Calculated properties

Q: What does LAK ΔSCF on r²SCAN geometries give for an O atom (neighbours Ga at 1.89 Å (which has 4 O), Ga at 1.91 Å (5 O), Zn at 2.04 Å (4 O), In at 2.42 Å (5 O)) in low-density a-InGaZnO₄ model with ρ = 5.24 g·cm⁻³ (quenched structure 2, no defects) (remark: not checked against measurements; a learned potential made the glass)?
A: The O 1s core-level binding energy shift relative to the O average in the defect-free film is 0.71 eV.

Q: What does r²SCAN+rVV10 give for wurtzite Al₀.₇₅Sc₀.₂₅N doped with O (6.25% of anion sites), charge-compensated by cation vacancies (2.08% of cation sites) ((0001) film, 0% biaxial strain, one Al₃₅Sc₁₂N₄₅O₃ SQS)?
A: The CN_eff(Al) is 4.0, the average bond length of Al is 1.895 Å, the CN_eff(Sc) is 4.1, the average bond length of Sc is 2.073 Å, the CN_eff(N) is 3.8 and the average bond length of N is 1.927 Å.

Task: estimate the RPBE//rev-vdW-DF2 result for SiH₃ adsorbed on Mo(110) (lateral cell area: 1.12 nm²).
Answer: mean formation energy per adsorbate at 0.9 per nm², against SiH₄(g) and H₂(g) -1.59 eV, mean formation energy per adsorbate at 1.8 per nm², against SiH₄(g) and H₂(g) -1.68 eV and mean formation energy per adsorbate at 2.7 per nm², against SiH₄(g) and H₂(g) -1.62 eV

Q: What does RPBE ΔSCF on r²SCAN+rVV10 geometries give for an O atom (bonded to C, and to Ti of the surface; O-C 1.22 Å, O-surface Ti 2.14 Å; one of 2 alike) of intact adsorbed tricarbonyl(2,3-dimethylbutadiene)ruthenium on clean TiN(100) (coverage = 0.86/nm2) (remark: its lab check passed, but had no case like this)?
A: The binding energy E_b of the oxygen 1s level with respect to the Fermi energy after calibration to one experimental line is 532.24 eV.

Task: estimate the rev-vdW-DF2 result for SiClN(C(CH3)(NCH3))(CH3) adsorbed on Sc/Si-terminated ScSi(010) (axes c < a < b) (remark: this method missed its lab check; the program warned about an electronic state; some starts fell apart, so it may be short-lived).
Answer: ΔE_f (references: CH₄(g), NH₃(g), SiH₄(g), HCl(g), H₂(g)) 1.02 eV

Q: What does HSE06 on r²SCAN+rVV10 geometries give for Si-doped orthorhombic Pbcn Hf₀.₅Zr₀.₅O₂ with 18.8% of cation sites doped (relaxed lattice parameters and positions (zero stress), one Hf₁₃Zr₁₃Si₆O₆₄ SQS, no configurational averaging) (remark: not checked against measurements)?
A: The calculated E_g (counting any defect levels) is 5.48 eV.

Task: estimate the r²SCAN+rVV10 result for the reaction O-H* + Hf(NMe2)4 → O-Hf(NMe2)3* + HNMe2 (Hf(NMe2)4 = tetrakis(dimethylamido)hafnium) at a full inhibitor layer of trichloro(propyl)silane (bound by Si(nPr)Cl3 + H* → SiC3H7Cl2* + HCl; 2.5 per nm²) on amorphous HfO₂ film surface with an areal OH density of 6.7/nm² (slab cell with a surface area of 1.19 nm²) (remark: not checked against measurements; a higher saddle may lie on the way; a surface atom is drawn up, over an unknown barrier; an unconfirmed saddle; one patch of a glass that a learned potential made).
Answer: E_TS relative to the separated reactants 0.99 eV, reaction barrier from the adsorbed state 1.89 eV and transition-state energy difference between the inhibited and uninhibited surfaces (inhibited − uninhibited, each at its best site) 3.05 eV

Q: What does optB88-vdW//r²SCAN+rVV10 give for the reaction O-H* + Ru(EtCp)2 → O-Ru(EtCp)* + EtCpH (Ru(EtCp)2 = bis(ethylcyclopentadienyl)ruthenium) at a full inhibitor layer of butyltrihydroxysilane (bound by Si(nBu)(OH)3 → SiC4H11O3* + H*; 2.8 per nm²) on SiOCH, modeled as methylated amorphous SiO₂ with 2.8 Si-CH₃ and 1.4 OH per nm² (slab cell with a surface area of 1.45 nm²) (remark: not checked against measurements; a higher saddle may lie on the way; a lower path may exist; one patch of a glass that a learned potential made; the slab may have a lower form)?
A: The E_TS relative to the separated reactants is 3.05 eV, the reaction barrier from the adsorbed state is 4.14 eV and the transition-state energy difference between the inhibited and uninhibited surfaces (inhibited − uninhibited, each at its best site) is 2.24 eV.

Q: What does scalar-relativistic r²SCAN give for a free pair of neutral calcium and tantalum atoms (lowest of the calculated electronic states)?
A: The energy of the next electron configuration found above the lowest at 1.8 Å separation is 0.06 eV, the energy of the next electron configuration found above the lowest at 2 Å separation is 0.25 eV, the energy of the next electron configuration found above the lowest at 2.2 Å separation is 0.31 eV and the energy of the next electron configuration found above the lowest at 2.4 Å separation is 0.23 eV.

Task: estimate the ωB97M(2)//PBE0-D3(BJ) result for the gas-phase reaction ZrCl3(OEt) → ZrHCl3 + MeCHO (remark: not checked against measurements).
Answer: enthalpy of reaction at 298 K 274.3 kJ mol⁻¹

Task: estimate the PBE0-D3(BJ) on r²SCAN+rVV10 geometries result for the reaction Si-CH3 + H2 → Si-H + CH4 of one molecule with one Si-CH3 bond in hydrogenated amorphous SiC with 42 atomic percent hydrogen (simulated as Si₄₀C₄₄H₆₀) (at one 1.88 Å bond picked for a low transition state and for a low product, with the attacked Si bonded to 2 C and 2 Si, and the leaving C to 3 H and 1 Si at angles of 108°, 109° and 114° to the bond) (remark: the glass is a bond-switching model).
Answer: calculated gamma-point energy gap of the simulation cell before exposure to the molecule 4.35 eV, calculated Γ-point band gap of the supercell in the pre-reaction complex 4.26 eV, calculated gamma-point energy gap of the simulation cell at the TS geometry 4.07 eV and calculated cell bandgap at the Γ point after the reaction 4.40 eV

Task: estimate the ωB97M-V//ωB97X-D3(BJ) result for MnO(OH)₂⁻(g) → MnO(OH)⁻(g) + OH(g) (remark: not checked against measurements; the double hybrid and the other functionals disagree).
Answer: ΔE_diss(0 K) 3.54 eV

Q: What does transition-state theory on HSE06-D3(BJ)//r²SCAN+rVV10 give for tetrakis(dimethylamido)molybdenum adsorbed on a full inhibitor layer of (dimethylamino)trimethylsilane (bound by SiMe3(NMe2) + H* → SiC3H9* + C2H7N; 2.7 per nm²), less one molecule per cell, on amorphous Al₂O₃ film surface with an areal OH density of 7.2/nm² (slab cell with a surface area of 1.11 nm²) (remark: not checked against measurements; one patch of a glass that a learned potential made; the slab has a lower form; with estimated vibrations)?
A: The activation energy for molecular desorption from the Arrhenius equation at 250 °C is 0.89 eV, the log10 of the molecular desorption rate constant in s⁻¹ at 150 °C is 8.0, the log10 of the molecular desorption rate constant in s⁻¹ at 250 °C is 10.0 and the log10 of the molecular desorption rate constant in s⁻¹ at 350 °C is 11.4.

Q: What does transition-state theory on HSE06-D3(BJ)//r²SCAN+rVV10 give for the reaction Si2H6(g) → Si2H5* + H* (dissociative adsorption) at the two atoms of one dimer (bare Si and bare Si) on clean Si0.5Ge0.5(001)-2×1 (2.46 nm² cell) (remark: r2SCAN+rVV10 missed its lab check on barriers; one random arrangement of the alloy)?
A: The log10(rate/s⁻¹) per free site from the gas at 1 Torr, 600 °C is 4.0, the log10(rate/s⁻¹) per free site from the gas at 1 Torr, 800 °C is 3.7, the log10(rate/s⁻¹) per free site from the gas at 1 Torr, 1000 °C is 3.4, the log10(k/s⁻¹) from the adsorbed state at 400 °C is 9.6, the log10(k/s⁻¹) from the adsorbed state at 600 °C is 10.1 and the log10(k/s⁻¹) from the adsorbed state at 800 °C is 10.5.

Task: estimate the ωB97X-D3(BJ) result for gaseous Ni(EtCp)F⁺ (doublet, cation of: (ethylcyclopentadienyl)fluoronickel).
Answer: shortest Ni–C bond length (central atom to ligand) 2.088 Å, maximum Ni–C distance (central atom to ligand) 2.158 Å, r(Ni-F) 1.712 Å and EtCp-Ni-F angle 148 degrees

Task: estimate the r²SCAN result for a Zn atom (bonded to 4 O; 3.01 Å from the defect) at interstitial H (charge -1; as a hydroxyl; nearest metals Ga at 2.4 Å, Zn at 2.5 Å, Zn at 2.5 Å, Zn at 2.6 Å and Zn at 3.0 Å) in amorphous Ga-Zn mixed oxide with a molar Ga-to-Zn ratio of 1:2 (remark: such values missed their lab check; a learned potential made the glass; it may ionize in a larger cell; metals trap two of the electrons, and in HSE06 such forms are almost never as stable as charge +1).
Answer: nuclear quadrupole coupling constant C_Q of ⁶⁷Zn -8.9 MHz and η (EFG) 0.47

Task: estimate the PBEsol ΔSCF on r²SCAN+rVV10 geometries result for a Si atom (in C2H6Si; bonded to 2 C, and to 3 W of the surface) of the adsorbed product of the step SiMe3* → SiMe2* + Me* (earlier: SiMe3(NMe2) dissociates at its bond to NMe2) on bare W(110) (coverage 0.88 per nm²) (remark: not checked against measurements; the product may have lower forms).
Answer: core-level Si 2p3/2 binding-energy shift (relative to Si bonded to N and 3 C in gaseous SiMe3(NMe2), after adding the adsorbate-free surface's work function) -1.44 eV

Task: estimate the optB88-vdW//r²SCAN+rVV10 result for the reaction [C2H5O]* + MoO2Cl2 → Cl* + [C2H5O]MoO2Cl at a full inhibitor layer of ethanol (bound by EtOH + OH* → C2H5O* + H2O; 4.1 per nm²) on amorphous TiO2 with 4.1 OH per nm² (1.46 nm² cell) (remark: not checked against measurements; in the adsorbed product the ligand only bridges to the surface; one patch of a glass that a learned potential made).
Answer: adsorbed-product state energy with respect to the isolated reactants -0.99 eV

Task: estimate the r²SCAN result for an In atom (with a share of the trapped electrons; neighbours O at 2.11, 2.14 and 2.15 Å; nearest metal Zn at 2.59 Å; 2.41 Å from the defect) at interstitial H (charge -1; as a hydroxyl; nearest metals In at 2.4 Å, Zn at 2.5 Å, Zn at 2.6 Å, Zn at 2.8 Å and Zn at 2.9 Å) in amorphous In-Zn mixed oxide with a molar In-to-Zn ratio of 1:3 (remark: such values missed their lab check, which had only other elements; a learned potential made the glass; it may ionize in a larger cell; metals trap two of the electrons, and in HSE06 such forms are almost never as stable as charge +1; includes a lasting rearrangement of the glass).
Answer: quadrupole coupling constant C_Q of ¹¹⁵In -348 MHz and η (EFG) 0.07

Q: What does HSE06-D3(BJ)//r²SCAN+rVV10 give for the etch step F2(g) → F (on a further Si and a further Si) + F (on a further Si), with the surface's Si-Si and Si-Si parted (the first reaction of F2 near the Si-O back bond of (*O)(*Si)(*SiH)SiH; O inserted in one of its back bonds) on H/Si(100)-(2×1) with H-Si-Si-H dimers (1.18 nm² slab model) (remark: its k-points omit Γ, so the gap may be too wide)?
A: The calculated thin-slab energy gap before the reaction step, taking surface states into account is 2.29 eV, the position of the slab's highest filled level prior to reaction, with the vacuum level set to zero is -5.59 eV, the E_LUMO (slab, before reaction, vs. vacuum) is -3.31 eV and the calculated bandgap of the thin slab with surface states in the adsorbed-product configuration is 1.60 eV.

Q: What does binary-encounter-Bethe (BEB) theory on Hartree-Fock orbitals with an ωB97M-V threshold give for gaseous RuCl2Br (name: bromodichlororuthenium) (remark: not checked against measurements; Hartree-Fock's electronic state may differ from DFT's)?
A: The Maxwellian electron-impact ionization rate coefficient at T_e = 2 eV is 2.5e-16 m³/s, the Maxwellian electron-impact ionization rate coefficient at T_e = 3 eV is 2.4e-15 m³/s, the Maxwellian electron-impact ionization rate coefficient at T_e = 5 eV is 1.7e-14 m³/s and the Maxwellian electron-impact ionization rate coefficient at T_e = 10 eV is 9.5e-14 m³/s.

Q: What does rev-vdW-DF2 on r²SCAN+rVV10 geometries give for the reaction Si-O + HBr → Si-Br + H-O of one molecule with one Si-O bond in low-k organosilicate glass (SiCOH) with a 2:3 CH3:Si ratio (Si₂₇C₁₈O₄₅H₅₄ supercell) (site selected for a low-energy activated complex, Si–O distance 1.63 Å, first shell of 3 O and 1 C for the attacked Si and 2 Si for the leaving O, Si–O–Si = 140°) (remark: barely checked against measurements; the glass is a bond-switching model; probably about 0.2 eV too low, to judge by coupled cluster on molecules)?
A: The E_TS (vs. free gas + empty glass) is 0.76 eV and the activation energy E_a from the lowest-energy pre-reaction state at the bond is 1.09 eV.

Q: What does harmonic transition-state theory on optB88-vdW//rev-vdW-DF2 give for the elementary step CNC(CH₃)(O)NC* + * → CNC(CH₃)NC* + O* on Ni(111) (remark: the same calculation in rev-vdW-DF2 missed its lab check on barriers)?
A: The log10 of the forward rate constant in s⁻¹ at 200 °C is 10.7, the log10 of the forward rate constant in s⁻¹ at 300 °C is 11.0, the log10 of the forward rate constant in s⁻¹ at 400 °C is 11.2 and the base-10 logarithm of the per-site reverse rate constant in s⁻¹ at 300 °C and unit coverages is -1.2.

Q: What does LAK with a full core hole on r²SCAN geometries give for an O atom (neighbours Ga at 1.82 Å (which has 4 O), Zn at 1.88 Å (4 O), Zn at 2.01 Å (4 O), Ga at 2.22 Å (5 O); 3.53 Å from the defect) at an O vacancy (charge +2; the missing O was bonded to 2 In and 2 Zn; nearest metals Zn at 1.8 Å, Zn at 2.1 Å, In at 2.3 Å, In at 2.7 Å and Ga at 3.3 Å) in amorphous 2:1:1 indium-gallium-zinc oxide (1 eV broadening applied, energy calibrant: measured ZnO peak) (remark: such values missed their lab check; a learned potential made the glass; includes a lasting rearrangement of the glass)?
A: The O K-edge absorption threshold (taken at a cross-section of 0.25 Mb) is 532.70 eV, the normalized first moment of the O K-edge XAS spectrum over 528–548 eV is 538.81 eV, the energy of the 1st of 2 peaks in the oxygen K-edge X-ray absorption spectrum is 535.8 eV and the E_peak (O K-edge XAS, 2nd of 2 peaks) is 544.5 eV.